{"formula": "C12H9BNF5", "sg": "P1", "xc": "r2SCAN+rVV10", "atomic volume [Å^3/atom]": 10.4}
{"formula": "scheelite ZrGeO4", "case": "(001) slab", "xc": "DFT (r2SCAN)", "specific surface energy [J/m^2]": 1.14}
{"formula": "BaSr2AlP3", "sg": "Cmce", "xc": "r2SCAN+rVV10", "calculated direct band gap [eV]": 1.34}
{"formula": "Cs4Mg3Br4Cl6", "sg": "I4/mmm", "xc": "DFT (r2SCAN)", "D_calc [g/cm3]": 3.67, "E_hull (compound itself excluded from the hull) [meV atom⁻¹]": 22, "atomization energy per atom [eV/atom]": 3.35}
{"formula": "LiNiRhSb", "sg": "P4/nmm", "xc": "DFT-PBEsol", "D_calc [g/cm3]": 8.88, "density of states at the Fermi level [per eV per atom]": 0.56}
{"formula": "Ca9Sn3Si4O16I8", "sg": "P1", "xc": "r2SCAN+rVV10", "pressure coefficient of the mean refractive index [10⁻³ per GPa]": 23.80, "highest photoelastic stress coefficient [per TPa]": 16.88, "maximum M_2 (longitudinal acoustic mode) [10⁻¹⁵ s³/kg]": 32.15, "highest value of the Brillouin figure n⁷p²/(ρv) [10⁻⁹ m² s/kg]": 608}
{"formula": "Mn2Fe2AsSe2", "sg": "P4/nmm", "xc": "DFT (r2SCAN)", "shear modulus of elasticity [GPa]": 37, "E [GPa]": 97}
{"formula": "Li2PbSnTe3", "sg": "R-3m", "xc": "r2SCAN+rVV10", "formation energy per atom [eV/atom]": -0.71}
{"formula": "CaCo2GeO6", "sg": "R-3", "case": "(2-1-16) surface, no spin", "xc": "r2SCAN+rVV10", "specific surface energy [J/m^2]": 1.39}
{"formula": "Li3Ti5O8", "sg": "C2", "xc": "PBEsol, harmonic", "PBEsol frequency of the lowest zone-center optical mode (imaginary given as negative) [cm⁻¹]": -47, "ω_max(Γ) (PBEsol, no NAC) [cm⁻¹]": 562, "min ω_ph(q) over cell-doubling q (PBEsol, < 0 if imaginary) [cm⁻¹]": -59, "largest imaginary phonon frequency from PBEsol (shown as negative, 0 if none) [cm⁻¹]": -77, "maximum phonon frequency (PBEsol) [cm⁻¹]": 580}
{"formula": "MoB", "sg": "I41/amd", "case": "(105) surface", "xc": "DFT (r2SCAN)", "vacuum work function [eV]": 4.95}
{"formula": "Sc2Mo2C3", "sg": "C2/m", "xc": "DFT (r2SCAN)", "magnetization M [μ_B/atom]": 0.00}
{"formula": "LiPrTe", "sg": "I4/mmm", "xc": "DFT (r2SCAN)", "λ_ep⟨(ħω)²⟩ with the r²SCAN functional [meV²]": 87, "α²F-weighted log-average phonon energy from r2SCAN [meV]": 13.8}
{"formula": "CoNi3H6", "sg": "P1", "xc": "DFT (r2SCAN)", "atomic volume [Å^3/atom]": 6.3}
{"formula": "RuAsSe", "sg": "P21/c", "case": "carriers: holes, per-atom: 0.1", "xc": "DFT-PBEsol", "SC transition temperature (hole-doped, 0.1 h⁺/atom) [K]": 4.6, "superconducting transition temperature from anisotropic theory with 0.1 holes per atom [K]": 5.1, "EPC constant λ for p-type doping of 0.1 holes/atom": 0.59, "logarithmically averaged phonon frequency ω_ln for hole doping of 0.1 per atom [meV]": 19.5}
{"formula": "Ti4C3O", "sg": "Pm-3m", "xc": "DFT (r2SCAN)", "phonon-limited resistivity at 300 K along the most conductive direction (r2SCAN) [μΩ·cm]": 19.89, "resistivity ratio of the least conductive to the most conductive direction at the r2SCAN level": 1.00, "phonon-limited electrical resistivity at 77 K from the Ziman formula [μΩ·cm]": 1.32, "phonon-limited temperature coefficient of resistivity α (r2SCAN, 300 K) [% per K]": 0.467, "Drude relaxation time at 300 K (r2SCAN) [fs]": 9.1, "r2SCAN plasma frequency [eV]": 5.21}
{"formula": "CdAl4As4S", "sg": "R3m", "xc": "DFT (r2SCAN)", "calculated direct band gap [eV]": 2.05}
{"formula": "Rb3Ba2W2O8(AsO4)", "sg": "P1", "xc": "r2SCAN0", "calculated band gap [eV]": 6.35}
{"formula": "Hf2TaN3", "sg": "P63/mmc", "xc": "DFT (r2SCAN)", "atomic volume [Å^3/atom]": 11.2}
{"formula": "BeCdAs4", "sg": "Pc", "case": "(001) surface", "xc": "r2SCAN+rVV10", "specific surface energy [J/m^2]": 0.60}
{"formula": "IrPdIn2", "sg": "P4/mmm", "xc": "r2SCAN+rVV10", "atomic volume [Å^3/atom]": 16.9}
{"formula": "CuCd2AlTe4", "sg": "I-4", "xc": "r2SCAN+rVV10", "bulk modulus K [GPa]": 50}
{"formula": "Er2O2(SO4)", "sg": "C2/c", "xc": "r2SCAN, at 300 K with vibrations", "equilibrium volume at 300 K (r2SCAN + phonons) [Å^3/atom]": 11.51}
{"formula": "Zr3VBeB7", "sg": "P3m1", "xc": "DFT (r2SCAN)", "phonon-limited resistivity at 300 K along the most conductive direction (r2SCAN) [μΩ·cm]": 8.79, "resistivity ratio of the least conductive to the most conductive direction at the r2SCAN level": 1.61, "ρ_ph(77 K) from Ziman's formula with r2SCAN [μΩ·cm]": 0.47, "phonon-limited temperature coefficient of resistivity α (r2SCAN, 300 K) [% per K]": 0.509, "Drude relaxation time at 300 K (r2SCAN) [fs]": 43.3, "r2SCAN plasma frequency [eV]": 3.35}